Calculated properties

Calculations on PbHgS$_2$ (P3m1) with DFT-PBEsol yield an electron band mass of 0.16 m0.
Calculations on SrCaNI (R$\bar{3}$m) with DFT-PBEsol yield an electron band mass of 0.50 m0.
Calculations on Zr$_2$TiSe$_3$H$_3$I$_3$ (Cm) with r2SCAN+rVV10 yield an electron band mass of 1.01 m0.
Calculations on ZrPt2SSe5 (Cm) with r2SCAN+rVV10 yield an electron band mass of 0.63 m0.
Calculations on Cs$_2$TeCl$_4$I$_2$ (I4/m) with DFT-r2SCAN yield an electron band mass of 0.43 m0.
Calculations on Sn$_4$AsI$_2$Br$_3$ (C2/m) with DFT-r2SCAN yield an electron band mass of 0.18 m0.
With DFT-r2SCAN, we obtain for Sr$_2$BiInS$_5$ (Cmc2$_1$) an electron band mass of 0.31 m0.
Calculations on MgZn$_2$P$_2$ (P$\bar{3}$m1) with DFT-HSE06 yield an electron band mass of 0.22 m0.
Calculations on Na2PbS2 (P-3m1) with mTASK yield an electron band mass of 0.45 m0.
Calculations on Li$_3$PSe$_3$S (Cm) with rev-vdW-DF2 (remark: doubtful) yield an electron band mass of 1.10 m0.
Calculations on LiGaSn$_2$O$_6$ (R3) with DFT-PBEsol yield an electron band mass of 0.27 m0.
With r2SCAN+D3(BJ)-ATM, we obtain for ordered Cd$_{0.25}$Hg$_{0.5}$Mg$_{0.25}$Te (I$\bar{4}$) an electron band mass of 0.08 m0.